Simulation summary

We ran N12 on NbCu2 (11-20) (P6/mmm) (10.6 Å thick layer) and found that its DOS within ~0.2 eV of EF is 0.766 states/eV per atom.
We ran WC on the (010) surface of SrZnSn2 (P21/m) (6.8 Å film) and found that its DOS within ~0.2 eV of EF is 0.586 states/eV per atom.
We ran PBEsol on MgMo4Ir5 (110) (P4/mmm) (7.8 Å thick layer) (remark: doubtful) and found that its DOS within ~0.2 eV of EF is 0.906 states/eV per atom.
When a (010) film of Zr2PtGe (about 8 Å thick (on the ordered crystal's own axes), with Au for the outermost Pt) is calculated with LDA, the DOS within ~0.2 eV of EF is 0.872 states/eV per atom.